Simulation summary

Crystal  System  Theory  Remark  Result
hexagonal gallium mononitride  Co at an interstitial site, charge +1, spin 1, about C3v symmetry, nucleus: N with 4 Ga at 1.96 to 2.00 Å, 2.41 Å from the atom with the most spin, mean of 3 alike  r2SCAN on HSE06 geometries  -  ¹⁴N nuclear quadrupole coupling constant -0.45 MHz; site spin magnetisation (Voronoi-cell integration) 0.038 electrons
indium gallium oxide (amorphous, 3 In per 1 Ga)  O atom (bonded to 3 In and 1 Ga; 2.94 Å from the defect) at interstitial H (charge +1; as a hydroxyl; nearest metals In at 2.6 Å, In at 2.7 Å, In at 2.8 Å, In at 2.9 Å and In at 3.0 Å)  LAK on r2SCAN geometries  such values missed their lab check; a learned potential made the glass; includes a lasting rearrangement of the glass  electric quadrupole coupling constant C_Q of the O-17 nucleus 2.34 MHz
gas-phase ion-pair formation e⁻ + HfH(NMe2)3 → HfH(NMe2)2⁺ + NMe2⁻ + e⁻  -  B2GP-PLYP-D3(BJ)//ωB97X-D3(BJ)  not checked against measurements  thermodynamic threshold energy at 0 K 9.59 eV
the gas-phase dissociative ionization e⁻ + SiH3(Me-amd) → SiH2(Me-amd) + H⁺ + 2 e⁻  Me-amd: N,N'-dimethylacetamidinato  PBE0-D3(BJ)//ωB97X-D3(BJ)  not checked against measurements  thermodynamic threshold energy at 0 K 17.31 eV
indium zinc oxide (amorphous, 5 In per 1 Zn)  O atom (neighbours Zn at 2.06 Å (which has 5 O), In at 2.15 Å (5 O), In at 2.24 Å (6 O), In at 2.40 Å (5 O); 3.84 Å from the defect) at an O vacancy (charge 0; the missing O was bonded to 4 In; nearest metals In at 1.8 Å, In at 2.0 Å, In at 2.8 Å, In at 2.8 Å and In at 3.7 Å)  DFT (r2SCAN)  not checked against measurements; a learned potential made the glass; the structure isn't a minimum in HSE06; it may ionize in a larger cell; includes a lasting rearrangement of the glass; with the core hole its sign may differ  initial-state ΔBE(O 1s) vs. the O mean in the defect-free film 0.04 eV; ΔEB(O 1s, initial state) with respect to the same site in the defect-free cell -0.51 eV
wurtzite AlN containing 33.3 at.% lanthanum relative to total cations  (0001) thin film under -3% biaxial strain, one quasirandom Al32La16N48 supercell  r2SCAN+rVV10  this method missed its lab check  εxx^∞ (x ⊥ c) 6.06; high-frequency dielectric constant parallel to the c axis 6.16
gaseous CoMe  name: methylcobalt  ωB97X-D3(BJ)  -  zero-point vibrational energy 0.937 eV; lowest harmonic vibrational frequency 531 cm⁻¹; largest harmonic wavenumber 3140 cm⁻¹
SiBrI adsorbed on Si-terminated Mo3Si(110)  -  r2SCAN+rVV10//rev-vdW-DF2  the same calculation in rev-vdW-DF2 missed its lab check; some starts fell apart, so it may be short-lived  ΔE_form (ref. HBr(g), SiH4(g), HI(g), H2(g)) -2.85 eV
dimerized Ge(100)-(2×1) with one terminal Ge-H bond per dimer atom  etch step (*Ge)2(*GeH)GeH + HF(g) → (*Ge)2(*GeH)GeF + H2(g) (HF replacing H), 1.28 nm² surface cell  r2SCAN+rVV10  -  d(Ge–F) of the new bond in the product 1.77 Å
the gas-phase dissociative ionization e⁻ + RuI → Ru + I⁺ + 2 e⁻  -  ωB97M-V//ωB97X-D3(BJ)  not checked against measurements; includes a large, rough spin-orbit shift; an atom's spin-orbit lowering may be too small  thermodynamic threshold energy at 0 K 13.04 eV
CH2OH surface species on NiSi(010) with Ni and Si in the outermost layer (axis lengths b < a < c)  -  rev-vdW-DF2  this method missed its lab check  formation energy taking CH4(g), H2O(g) and H2(g) as reference states 0.32 eV
α-cristobalite SiO2(101) with 4.9 single silanols per nm²  C atom (in a molecule with no bond to the surface; bonded to 2 H, N and C; one of 4 alike) of intact adsorbed Hf(NEtMe)4, coverage 0.61 per nm²  r2SCAN+rVV10  at best metastable, as a reacted form is lower  min. C-H bond distance 1.09 Å; max. C-H bond distance 1.10 Å; d(C–N) 1.45 Å; length of the C–C bond 1.53 Å; height relative to the topmost heavy atom of the surface before adsorption 3.8 Å
gas-phase dissociative electron attachment e⁻ + SiMe(NMe2)3 → SiMe(NMe2)2⁻ + NMe2  -  ωB97M-V//ωB97X-D3(BJ)  not checked against measurements  thermodynamic threshold energy at 0 K 3.25 eV
Mn segregated at the Σ9 (114)[1-10] symmetric tilt grain boundary in fcc Rh  replacing rhodium 1.7 Å from the grain-boundary plane, one solute atom for every 1.23 nm²  DFT (r2SCAN)  this method missed its lab check  energy of the segregated solute minus that of the solute on a substitutional site in bulk Rh -0.08 eV
amorphous Al2O3 with 7.2 OH per nm²  reaction [C5HF6O2]* + Mo(CO)6 → [C5HF6O2]Mo(CO)5* + CO at a full inhibitor layer of hexafluoroacetylacetone (enol) (bound by Hhfac + OH* → C5HO2F6* + H2O; 2.7 per nm²), 1.11 nm² cell, gas at 10 Pa  transition-state theory on optB88-vdW//r2SCAN+rVV10  not checked against measurements; from a constrained structure, not a true saddle; one patch of a glass that a learned potential made; the slab has a lower form; with estimated vibrations  base-10 logarithm of the per-site net rate in s⁻¹ at 150 °C, assuming no competing reactions -16.5; base-10 logarithm of the per-site net rate in s⁻¹ at 250 °C, assuming no competing reactions -13.4; base-10 logarithm of the per-site net rate in s⁻¹ at 350 °C, assuming no competing reactions -11.3
Ge–Si bond cleavage in GeH3-SiH3 (a cluster model of SiGe) by HF in aqueous solution  3 additional explicit water molecules, 1 M etchant, direct pathway without adduct formation  ωB97M-V/SMD//B3LYP-D4  this method missed its lab check; ωB97M-V's barriers for Ge and SiGe are far above those from measured etch rates  contribution of the gas-phase electronic energy to Δ‡G at T = 25 °C 208.2 kJ/mol; continuum solvation component of the Gibbs free energy barrier at 25 °C -70.2 kJ/mol; ZPE part of the Gibbs barrier (25 °C) -6.8 kJ/mol; ΔH_therm contribution to ΔG‡(25 °C) 5.0 kJ/mol; −TΔ‡S (25 °C) 33.5 kJ/mol
isolated neutral Rh–Xe atom pair  lowest-lying state found, measured from the free-atom dissociation limit  scalar-relativistic PBE0  not checked against measurements  interaction energy ΔE_int at 0.8 Å 675.1 eV; interaction energy ΔE_int at 0.9 Å 429.6 eV; interaction energy ΔE_int at 1 Å 276.3 eV; interaction energy ΔE_int at 1.1 Å 176.9 eV; interaction energy ΔE_int at 1.2 Å 113.8 eV; interaction energy ΔE_int at 1.3 Å 73.95 eV
perovskite-type SrTiO3 in which lanthanum replaces 4 of the strontium atoms and scandium replaces 4 of the titanium atoms in 8 formula units  single SQS, zero stress, space group P1  r2SCAN+rVV10  not checked against measurements  average bond length at the Sr sites 2.683 Å; minimum bond length around Sr 2.441 Å; effective coordination number of Sr 8.7; largest deviation of Sr from its ideal lattice site 0.16 Å; average bond length at the La sites 2.577 Å; minimum bond length around La 2.353 Å
wurtzite AlN co-doped with Mg (4.17% of cation sites) and Hf (4.17% of cation sites)  fully relaxed, single Al44Mg2Hf2N48 SQS  HSE06 on r2SCAN+rVV10 geometries  this method missed its lab check  calculated energy gap (counting any defect levels) 5.19 eV
interstitial oxygen at the asymmetric 48.9° Σ51 boundary (1 -4 0)/(-10 -2 7) in body-centred cubic molybdenum  rank 89 among 121 sites, lowest MLIP energy first, solute density 0.81 nm⁻²  DFT (r2SCAN)  not checked against measurements  energy of segregation from the most favorable bulk Mo site (negative for exothermic segregation) -0.91 eV
bare RuAl(110)  surface Ru atom (bonded to 6 Al and 4 Ru, and to Cl and Mo of the adsorbate; 0.3 Å above the adsorbate-free surface's top heavy atom) beside intact adsorbed MoO2Cl2, coverage 1.00 per nm²  RPBE ΔSCF on r2SCAN+rVV10 geometries  its lab check passed, but had no case like this; partly dissociated, with a bond stretched by over 18%; its calibration, in a metal, may not carry over; at best metastable, as a reacted form is lower  Ru 3d5/2 core-electron binding energy (CEBE) from EF on a scale anchored to one measured line 279.19 eV
N-decorated O vacancy near the interface of amorphous Al2O3 on amorphous InGaZnO4  0.4 Å into the a-Al2O3 from interface 2  hybrid DFT (HSE06)  one site in one model; this method missed its lab check  isotropic hyperfine coupling constant A_iso of the 14N nucleus with the most spin density, charge state +3 18.7 MHz
wurtzite zinc monoxide  Rh atom occupying a Zn lattice site, total magnetization (μB): 2 for q = +1, 3 for q = 0  HISS  a lower electronic state was found; one vibration describes it poorly; such barriers missed their lab check, and real ones can be far lower  electron capture barrier Eb (classical, CCD, initial charge state q = +1) 0.08 eV; Marcus-theory energy barrier to electron capture, initial charge +1 0.00 eV; height of the crossing point above the initial-state minimum in the configuration coordinate diagram, hole capture at q = 0 0.04 eV; Marcus barrier for hole capture in charge state 0 0.01 eV
NH2/NH-terminated amorphous Si3N4 (4.3 NH2/nm², 4.3 NH/nm²)  reaction N-H* + MoO2Cl2 → N-MoO2Cl* + HCl at a full inhibitor layer of pinacolborane (bound by HBpin + H* → BC6H12O2* + H2; 1.7 per nm²), 1.16 nm² supercell  r2SCAN+rVV10  an unconfirmed saddle; one patch of a glass that a learned potential made; the slab has a lower form  q_Bader of the reacting N atom at the transition state -2.02 e; q_Bader of the reacting H atom at the transition state 0.41 e; q_Bader of the reacting Mo atom at the transition state 2.53 e; q_Bader of the reacting Cl atom at the transition state -0.46 e